Simulation summary

1. LiBr·H₂O (space group Cmcm): r²SCAN (remark: without LO-TO splitting) highest zone-center phonon 3539 cm⁻¹
2. Sr₃PbNiO₆ (space group R3̄c): r2SCAN+U rms displacement at 298 K (O, c) 0.080 Å, rms displacement at 298 K (O, perpendicular to c) 0.086 Å
3. AsPS3 (space group Ima2): r2SCAN and r2SCAN+rVV10 electronic permittivity 4.92, ionic permittivity 1.88, refractive index 2.22, birefringence 0.538, reflectance below the gap 0.143, electronic polarisability 18.4 Å³ per formula unit
4. Ca3Zn3Te2O12 (space group Ia-3d), at 600 K: r²SCAN lattice thermal conductivity 2.4 W/(m K), isotopically pure lattice thermal conductivity 2.5 W/(m K), lattice thermal conductivity in 100 nm grains 1.9 W/(m K), lattice thermal diffusivity 0.79 mm²/s, isochoric heat capacity 3.09 MJ/(m³ K), heat capacity weighted anharmonic linewidth percent of frequency 4.6
5. ZnS (space group P3m1): r²SCAN largest longitudinal e 0.16 C/m², largest longitudinal d 1.6 pC/N, largest shear d 2.7 pC/N, size of hydrostatic d 0.0 pC/N, largest longitudinal g 20.6 mV m/N, largest thickness coupling k2 0.2 %
6. rhombohedral calcium uranate: r²SCAN formation energy -3.48 eV per atom; vs experimental value: formation enthalpy = -3.458 eV/atom (298 K)
7. Ca2Ge (space group Pnma): r2SCAN + spin-orbit coupling (remark: The undoped crystal's own electrons and holes change the coefficient by 10 μV/K or more up to 10¹⁸ per cm³ at 600 K and up to 10¹⁹ at 900 K, and the second set's often at heavier doping and lower temperature too. Those values, of which some even have their sign reversed, hang on the gap, and on giving electrons and holes the same relaxation time. r2SCAN usually makes a gap too narrow. HSE06 gives these bands a gap of 0.74 eV) undoped Seebeck coefficient (a, 300 K) 720 μV/K, undoped Seebeck coefficient (a, 600 K) 363 μV/K, undoped Seebeck coefficient (a, 900 K) 196 μV/K, undoped Seebeck coefficient (b, 300 K) -988 μV/K, undoped Seebeck coefficient (b, 600 K) -554 μV/K, undoped Seebeck coefficient (b, 900 K) -406 μV/K
8. Cu₂HgO₄ (space group I4₁/a): HSE06 + spin-orbit coupling undoped Seebeck coefficient (900 K) -643 μV/K